DFT results

compound & space group & system & method & remark & result \\
\hline
monoclinic ZrO2 & P21/c & Ti on Zr's site, net spin 0 μB at charge 0 and 1 μB at charge -1 & DD-r2SCAN & the host also self-traps holes; such values missed their lab check & photoluminescence linewidth at 0 K for recombination of a valence-band hole with the defect in charge state -1 0.57 eV \\
wurtzite GaN & P63mc & In on Ga's site next to interstitial N, net spin 2 μB at charge +1 and 1 μB at charge 0, in a metastable form at charge 0 & HISS & the pair isn't bound at some charges; such values missed their lab check & FWHM at 0 K of the luminescence from electron capture by a centre of charge +1 0.33 eV; photoluminescence linewidth at 0 K for recombination of a valence-band hole with the defect in charge state 0 0.50 eV \\
indium gallium zinc oxide (InGaZnO$_{4}$) & P2/m & N atom occupying an O lattice site adjacent to a Zn vacancy, with its cations ordered, on the O site with 2 Ga + 2 Zn neighbours at a mean 1.99 Å, net spin 2 μB at charge +1 and 1 μB at charge 0 & DD-r2SCAN & one charge is never the lowest (negative U); such values missed their lab check & photoluminescence linewidth at 0 K for recombination of a valence-band hole with the defect in charge state 0 0.55 eV \\
4H-SiC & P6$_{3}$mc & Mg atom occupying a Si lattice site adjacent to a Si vacancy, on the quasi-cubic site of Si and the quasi-cubic site of Si, net spin 1 μB at charge -1 and 2 μB at charge -2, in a metastable form at charge -2 & HISS & the same atoms are lower as another defect; may be a broken-symmetry spin state; the spin is unsure; the pair isn't bound at some charges; such values missed their lab check & FWHM at 0 K of the luminescence from electron capture by a centre of charge -1 0.33 eV; photoluminescence linewidth at 0 K for recombination of a valence-band hole with the defect in charge state -2 0.45 eV \\